CdZn2Se3 (10-10) (space group P63mc), t_film = 7.1 Å by HSE06@PBE => computed direct gap E_g,dir 2.406 eV